DFT results

LuIr3B2 (space group P6/mmm) was studied in r²SCAN, where its a equals 5.422 Å and its lattice parameter c equals 3.102 Å. CsRbGd2Se4 (space group P2/m) was studied in r²SCAN, where its net spin moment equals 1.75 μB per atom.